Calculated properties

PET-OMAD-S (machine-learned potential) run on Cu2HgZrSe2Te2 (space group Fmm2) finished: formation energy = -0.35 eV/atom